tetragonal SrHfO3 in I4/mcm, Ag substituting for Sr, 1 in 6; GGA-PBEsol; substitution energy: 7.8 eV
fergusonite LuNbO4, substitutional Mn impurity at the Lu site (Mn_{Lu}), 1-in-4 replacement; r2SCAN+rVV10; substitution energy: 6.4 eV
Ta-Fe-Al compound TaFe2Al in P4/mmm, tetragonal, substitutional Pb impurity at the Al site (Pb_{Al}), 1-in-8 replacement; PET-OMAD-S+D3(BJ) (machine-learned potential); substitution energy: 3.0 eV
In3N2P in Cmc21, Cd substituting for In (site 3 of 3), 1 in 12; PET-MAD-S 1.6 (machine-learned potential); substitution energy: 1.1 eV
barium iridium oxide BaIrO5 in P-1, triclinic, substitutional Ru impurity at the Ir site (Ru_{Ir}), 1-in-4 replacement; vdW-DF2 (remark: doubtful: it includes the strain energy of another functional's geometry); substitution energy: -1.3 eV
FeSi2 in P4/mmm, Ti substituting for Si, 1 in 16; r²SCAN; substitution energy: 0.2 eV
C40 CrSi2 in P6222, Ir substituting for Cr, 1 in 9; HSE (remark: doubtful: it includes the strain energy of another functional's geometry); substitution energy: 1.3 eV
SnZrNb2S8 in P3m1, Cu substituting for Sn, 1 in 4; rVV10; substitution energy: 1.7 eV
hafnium sulfide Hf2S in P6_3/mmc, hexagonal, substitutional Sr impurity at the Hf site (Sr_{Hf}), 1-in-16 replacement; TM (remark: doubtful: it includes the strain energy of another functional's geometry); substitution energy: 2.1 eV
Co-Pt-Ni-Al compound CoPtNiAl3 in P4/mmm, tetragonal, substitutional Pd impurity at the Ni site (Pd_{Ni}), 1-in-8 replacement; GGA-PBEsol; substitution energy: -0.3 eV
potassium tantalum bismuth oxide K4Ta3BiO12 in Im-3m, cubic, substitutional Nb impurity at the Ta site (Nb_{Ta}), 1-in-6 replacement; r²SCAN (remark: doubtful); substitution energy: 0.8 eV
B-type O3Y2, substitutional H impurity at the O site (H_{O}) (site 5 of 5), 1-in-18 replacement; HSE; substitution energy: 6.1 eV
PdSe2 in Pa-3, Ca substituting for Pd, 1 in 8; r2SCAN+D3(BJ)-ATM+SOC (remark: doubtful: it includes the strain energy of another functional's geometry); substitution energy: -2.6 eV
CsCl-type FeSi, substitutional Sb impurity at the Fe site (Sb_{Fe}), 1-in-16 replacement; r²SCAN; substitution energy: 8.2 eV
Sb2TeZn in R3m, rhombohedral, substitutional Se impurity at the Te site (Se_{Te}), 1-in-7 replacement; r2SCAN+D3(BJ); substitution energy: -0.5 eV
hafnium germanide Hf3Ge2 in P4/mbm, tetragonal, substitutional Au impurity at the Hf site (Au_{Hf}) (6-fold site), 1-in-18 replacement; GGA-PBEsol; substitution energy: 2.4 eV
Mn-Ir compound MnIr8 in I4/mmm, tetragonal, substitutional Ru impurity at the Ir site (Ru_{Ir}) (next to 10 Ir and 2 Mn), 1-in-24 replacement; optPBE-vdW (remark: doubtful: it includes the strain energy of another functional's geometry); substitution energy: 0.0 eV
C4SiTaTi6 in P-6m2, hexagonal, substitutional Nb impurity at the Ta site (Nb_{Ta}), 1-in-4 replacement; MS-B86bl (remark: doubtful: it includes the strain energy of another functional's geometry); substitution energy: 0.0 eV
SrAgCu2Sb2 in P-3m1, La substituting for Sr, 1 in 4; PET-OMat-S (machine-learned potential); substitution energy: -0.6 eV
lanthanum cobalt germanide LaCoGe3 in I4mm, tetragonal, substitutional Ga impurity at the Ge site (Ga_{Ge}) (5-fold site), 1-in-15 replacement; HSE; substitution energy: 0.0 eV
Ta-Pt compound Ta4Pt in I4/m, tetragonal, substitutional Pd impurity at the Pt site (Pd_{Pt}), 1-in-5 replacement; HSE; substitution energy: 1.0 eV
Ti4CP2N in P-3m1, As substituting for P, 1 in 8; r²SCAN; substitution energy: 0.6 eV
ordered Ta0.5Nb0.5N in P321, trigonal, substitutional F impurity at the N site (F_{N}) (next to 2 Nb and 3 Ta), 1-in-18 replacement; HSE (remark: doubtful: it includes the strain energy of another functional's geometry); substitution energy: 2.4 eV
magnesium vanadium oxide MgVO3 in Cmcm, orthorhombic, substitutional Ti impurity at the vanadium site (Ti_{V}), 1-in-6 replacement; HSE (remark: doubtful: it includes the strain energy of another functional's geometry); substitution energy: -1.4 eV
TaMoC2 in P3, Nb substituting for Ta (site 1 of 3), 1 in 9; GGA-PBEsol; substitution energy: 0.1 eV
Al3AsPSb in P3m1, trigonal, substitutional Se impurity at the As site (Se_{As}) (site 1 of 2), 1-in-8 replacement; TM (remark: doubtful: it includes the strain energy of another functional's geometry); substitution energy: 0.3 eV
V-Ni compound VNi in P4/nmm, tetragonal, substitutional Co impurity at the Ni site (Co_{Ni}), 1-in-16 replacement; r²SCAN; substitution energy: 0.3 eV
Ga8S4Se3Te in P1, triclinic, substitutional P impurity at the Se site (P_{Se}) (site 2 of 3), 1-in-6 replacement; PET-OMat-S (machine-learned potential) (remark: doubtful: it includes the strain energy of another functional's geometry); substitution energy: 1.4 eV
SeSn3Te2 in P-3m1, trigonal, substitutional As impurity at the Se site (As_{Se}), 1-in-4 replacement; MACE-MPA-0 (machine-learned potential); substitution energy: 0.9 eV
As2Ga4InP3 in I-4m2, tetragonal, substitutional Ge impurity at the As site (Ge_{As}), 1-in-6 replacement; GGA-PBEsol; substitution energy: 1.1 eV
lanthanum lutetium tantalum oxide LaLu2TaO7 in Cmcm, orthorhombic, substitutional Ti impurity at the Ta site (Ti_{Ta}), 1-in-4 replacement; GGA-PBEsol; substitution energy: 1.9 eV
ordered Mg0.125Cd0.875Te in I-42m, tetragonal, substitutional In impurity at the Cd site (In_{Cd}) (site 3 of 3), 1-in-14 replacement; WC (remark: doubtful: it includes the strain energy of another functional's geometry); substitution energy: 0.6 eV